{"compound": "Hf2GeSiO8", "space_group": "I-4", "method": "DFT-PBEsol", "average volume per atom [Å³/atom]": 9.9}
{"compound": "InGaAl2N4", "space_group": "Pm", "method": "DFT-PBEsol", "softest optical mode frequency at q = 0 (negative if unstable) [cm-1]": 114.7, "ε_∞ (isotropic average)": 5.651, "n_avg (long-wavelength limit, mean over directions)": 2.377}
{"compound": "rhombohedral Nb₂CO", "space_group": "R3̄m", "system": "uniaxially strained by +2% along [11̄00], zero transverse strain", "method": "DFT-PBEsol", "avg. NN distance r_NN [angstrom]": 2.197, "minimum distance from Nb to its nearest neighbors [angstrom]": 2.143, "longest center-to-vertex distance in the Nb coordination polyhedron [angstrom]": 2.392}
{"compound": "tetragonal NiAgCu₂", "space_group": "I4̄m2", "system": "uniaxial strain ∥ [110]: +2.4%", "method": "DFT (r2SCAN)", "average volume per atom [Å³/atom]": 12.7}
{"compound": "monoclinic Ir₂CoNiSi₄", "space_group": "Pm", "system": "under +1.8% shear between [001] and [010]", "method": "DFT-PBE", "avg. NN distance r_NN [angstrom]": 2.347, "minimum distance from Si to its nearest neighbors [angstrom]": 2.306, "longest center-to-vertex distance in the Si coordination polyhedron [angstrom]": 2.779}
{"compound": "monoclinic In₂GeSiO₇", "space_group": "Cm", "system": "under +6.75% shear between [001] and [010]", "method": "rSCAN", "computed band gap [eV]": 3.10}
{"compound": "monoclinic SnSiO₃", "space_group": "P2/c", "method": "DFT-PBE", "hole effective mass (harmonic mean over directions) [m0]": 1.286}
{"compound": "rhombohedral manganese disulfide (MnS₂)", "space_group": "R3̄m", "measured": "MnS2 (hauserite, Pa-3): formation enthalpy -223.8 kJ/mol (298.15 K)", "method": "PET-OMat-S (machine-learned potential)", "remark": "doubtful: it includes the strain energy of another functional's geometry", "E_f [eV atom⁻¹]": -0.58}